At the HSE06 level, tantalum on the niobium site (Ta_Nb) in B-niobium pentoxide (space group C2/c) shows a distance from the Ta atom to its nearest neighbour, O (charge 0) of 1.81 Å and a displacement of the Ta atom from the lattice site (charge 0) of 0.03 Å.